GGA-PBE gives Al3Zr3Y2 [Amm2] ((010) plane strained biaxially by -2%) a volume of 22.2 Å³/atom.